Calculated properties

| formula | symmetry | system | functional | average DOS within approximately ±0.2 eV of the Fermi level [states/eV per atom] |
|---|---|---|---|---|
| Hf4MoPd | P4/mmm | (110) surface, 7.0 Å film | DFT (PBEsol) | 1.115 |